monoclinic HfO2(-111) fluorinated to 18.3 F atoms/nm², surface Hf atom (bonded to 3 O and 4 F, and to O of the adsorbate; 2.2 Å below the adsorbate-free surface's top heavy atom) beside intact adsorbed O3, adsorbate coverage of 0.76 per nm² | r²SCAN ΔSCF on r²SCAN+rVV10 geometries (remark: its lab check passed, but had no case like this; the surface is metastable, as it has a lower form; less sure for a transition metal in a compound) | core-level Hf 4f7/2 binding-energy shift (relative to the substrate's own line) 1.07 eV | initial-state part of the Hf 4f7/2 shift (relative to the substrate's own line) 0.81 eV | final-state (screening) part of the Hf 4f7/2 shift (relative to the substrate's own line) 0.26 eV